[r2SCAN] CdAl₄Sb₃AsSe [Pm, no. 6] (remark: doubtful: it includes the strain energy of another functional's geometry): enthalpy of mixing ΔH_mix from the R3m end members CdAl₄As₄Se and CdAl₄Sb₄Se = 16.36 meV per atom